{"compound": "V2Tl3Br9", "space_group": "P-3m1", "method": "r2SCAN+U+rVV10", "max. atomic moment [Bohr magnetons]": 1.80, "magnetisation μ0M [T]": 0.00, "magnetic energy difference ΔE = E_other − EFM (lowest-energy other order) [meV per magnetic atom]": -1}